A (100) slab of MoPtNi (Imm2, no. 44) (4.0 Å film) was studied in GGA-PBE, where its vacuum work function equals 4.56 eV.

Within PBE+D3, a (100) thin film of tin(IV) oxide (SnO$_2$) (about 11 Å thick, with S for the outermost O) is found to have a vacuum work function of 5.67 eV.

Within GGA-PBEsol, a (100) slab of LaPd$_2$Ge$_2$ (I4/mmm, no. 139) (8.7 Å film) is found to have a vacuum work function of 4.03 eV.

Within rVV10, the (11-20) surface of TiWCP (R3m) (9.4 Å film) is found to have a vacuum work function of 4.55 eV.

Within GGA-PBE, a (11$\bar{2}$0) slab of indium monobismuthide (InBi) (P6$_3$/mmc, no. 194) (8.7 Å film) is found to have a vacuum work function of 4.43 eV.

The (11-20) surface of CuAl3 (R-3m) (5.7 Å film) was studied in GGA-PBE, where its vacuum work function equals 4.21 eV.

The (10-10) surface of Ti (P6/mmm) (10.6 Å film) was studied in rev-vdW-DF2, where its vacuum work function equals 3.60 eV. As measured, Ti (P63/mmc) has a work function of 4.1 eV (approximate value, photoelectric threshold).

An atomically thin sheet of CrSeTe (P3m1, no. 156) (2 layers) was studied in vdW-DF-cx (remark: doubtful), where its vacuum work function equals 5.14 eV.

Within GGA-PBE, a (100) slab of NbMnGe$_4$ (C2/m, no. 12) (8.4 Å film) is found to have a vacuum work function of 4.45 eV.

Within GGA-PBE, a neutral vacancy on the Li sublattice in a sheet of Li$_2$ReCl$_6$ (36-atom cell) is found to have a vacuum work function of 6.42 eV.

A (010) slab of TiTa$_2$NbO$_8$ (Imm2, no. 44) (3.4 Å film) was studied in r²SCAN, where its vacuum work function equals 4.77 eV.

A (101) film of RuNi (about 8 Å thick ({111} on the underlying cubic axes)) was studied in r²SCAN, where its vacuum work function equals 5.15 eV.

A (001) slab of monteponite (cadmium monoxide) (9.4 Å film) was studied in LDA, where its vacuum work function equals 5.13 eV.

Within GGA-PBEsol, a (11$\bar{2}$0) slab of Fe$_2$SeTe (P$\bar{6}$m2, no. 187) (5.8 Å film) is found to have a vacuum work function of 4.68 eV.

A (10$\bar{1}$0) slab of NiAs-type nickel bismuthide (P6$_3$/mmc, no. 194) (7.1 Å film) was studied in LDA, where its vacuum work function equals 4.40 eV.

A (111) thin film of titanium(II) hydride (TiH$_2$) (about 10 Å thick) was studied in GGA-PBEsol, where its vacuum work function equals 4.25 eV.